Crystal	System	Functional	Remark	Fermi-referenced Mo 3d5/2 XPS binding energy calibrated to a single measured peak [eV]	XPS chemical shift of Mo 3d5/2 from the substrate component [eV]
bare Mo(110)	surface Mo atom (bonded to 10 Mo, and to C and Ga of the adsorbate; 0.1 Å above the adsorbate-free surface's top heavy atom; one of 3 alike) beside intact adsorbed GaMe3, coverage 0.89 per nm²	PBEsol ΔSCF on r²SCAN+rVV10 geometries	its lab check passed, but had no case like this; at best metastable, as a reacted form is lower	227.77	-0.13